Formula, Space group, Theory, Result
SrAgScSe2S, Cmcm, DFT-r2SCAN, square root of the per-axis mean-square displacement (MSD) of Ag at 298 K 0.122 Å; square root of the per-axis mean-square displacement (MSD) of Sr at 298 K 0.113 Å; square root of the per-axis mean-square displacement (MSD) of Sc at 298 K 0.112 Å; square root of the per-axis mean-square displacement (MSD) of Se at 298 K 0.100 Å; square root of the per-axis mean-square displacement (MSD) of S at 298 K 0.105 Å
Al3As2CuSe2, "P-4m2, tetragonal", DFT-r2SCAN, thermal-expansion term (dE_g/dT)_TE at 300 K -0.10 meV/K; implicit (lattice dilation) part of the zero-point bandgap correction 2 meV; band gap shift at 300 K due to zero-point and thermal lattice expansion 2 meV
HfNi4Sb4Ti2, "I-42m, tetragonal", DFT-r2SCAN, Kurtz–Perry effective second-harmonic generation coefficient d_KP 50.5 pm/V; largest nonlinear optical coefficient d with fundamental and second harmonic polarised in the same direction 69.1 pm/V; Miller δ 0.008 pm/V
Al4CdO7, "C2/c, monoclinic", DFT-r2SCAN, frequency of the highest polar LO mode 988 1/cm